Ca2GaAlO5 [Ima2], at 600 kelvin / DFT-r2SCAN / median mean free path Λ of thermal energy carriers: 15 nm / median velocity of the phonons responsible for heat conduction: 4.1 km s⁻¹ / τ_median of heat-conducting phonons: 2.9 ps
wolframite-type MgWO4 [P2/c], at 300 K / DFT-r2SCAN / median mean free path Λ of thermal energy carriers: 30 nm / median velocity of the phonons responsible for heat conduction: 2.9 km s⁻¹ / τ_median of heat-conducting phonons: 9.8 ps
MgV4S8 [F-43m], at 600 kelvin / DFT-r2SCAN / median mean free path Λ of thermal energy carriers: 47 nm / median velocity of the phonons responsible for heat conduction: 3.2 km s⁻¹ / τ_median of heat-conducting phonons: 11 ps
Cs3BiO3 [P213], at 300 kelvin / r²SCAN+rVV10 / median mean free path Λ of thermal energy carriers: 18 nm / median velocity of the phonons responsible for heat conduction: 1.2 km s⁻¹ / τ_median of heat-conducting phonons: 13 ps
InTe [R-3m], at 300 K / r²SCAN+rVV10 / median mean free path Λ of thermal energy carriers: 92 nm / median velocity of the phonons responsible for heat conduction: 1.5 km s⁻¹ / τ_median of heat-conducting phonons: 59 ps
CuCoGeS4 [Imma], at 600 K / DFT-r2SCAN / median mean free path Λ of thermal energy carriers: 66 nm / median velocity of the phonons responsible for heat conduction: 3.4 km s⁻¹ / τ_median of heat-conducting phonons: 15 ps
wurtzite BeS, at 600 kelvin / DFT-r2SCAN / median mean free path Λ of thermal energy carriers: 53 nm / median velocity of the phonons responsible for heat conduction: 4.8 km s⁻¹ / τ_median of heat-conducting phonons: 9.0 ps
Sr2Zn2As3 [C2/m], at 300 kelvin / DFT-r2SCAN / median mean free path Λ of thermal energy carriers: 25 nm / median velocity of the phonons responsible for heat conduction: 2.3 km s⁻¹ / τ_median of heat-conducting phonons: 11 ps
ZrS2 [R-3m], at 300 K / r²SCAN+rVV10 / median mean free path Λ of thermal energy carriers: 68 nm / median velocity of the phonons responsible for heat conduction: 3.7 km s⁻¹ / τ_median of heat-conducting phonons: 17 ps
BaSb2S4 [P21/c], at 300 kelvin / r²SCAN+rVV10 / median mean free path Λ of thermal energy carriers: 23 nm / median velocity of the phonons responsible for heat conduction: 1.8 km s⁻¹ / τ_median of heat-conducting phonons: 11 ps
SrNiC2 [Amm2], at 300 kelvin / DFT-r2SCAN / median mean free path Λ of thermal energy carriers: 46 nm / median velocity of the phonons responsible for heat conduction: 3.2 km s⁻¹ / τ_median of heat-conducting phonons: 15 ps
MgPt(BO3)2 [R-3], at 300 K / DFT-r2SCAN / median mean free path Λ of thermal energy carriers: 95 nm / median velocity of the phonons responsible for heat conduction: 3.6 km s⁻¹ / τ_median of heat-conducting phonons: 24 ps
Na3AuS2 [R-3c], at 300 kelvin / DFT-r2SCAN / median mean free path Λ of thermal energy carriers: 24 nm / median velocity of the phonons responsible for heat conduction: 1.8 km s⁻¹ / τ_median of heat-conducting phonons: 13 ps
LaCoSeO6 [P312], at 300 kelvin / r²SCAN+U / median mean free path Λ of thermal energy carriers: 21 nm / median velocity of the phonons responsible for heat conduction: 3.0 km s⁻¹ / τ_median of heat-conducting phonons: 8.4 ps
MnGaCr4S8 [F-43m], at 300 kelvin / DFT-r2SCAN / median mean free path Λ of thermal energy carriers: 110 nm / median velocity of the phonons responsible for heat conduction: 3.1 km s⁻¹ / τ_median of heat-conducting phonons: 27 ps
VO2 [Pbca], at 600 kelvin / r²SCAN+U (remark: These force constants put the top of the spectrum at 813 cm⁻¹, where frozen waves give 856, so the fit is doubtful) / median mean free path Λ of thermal energy carriers: 14 nm / median velocity of the phonons responsible for heat conduction: 4.2 km s⁻¹ / τ_median of heat-conducting phonons: 3.2 ps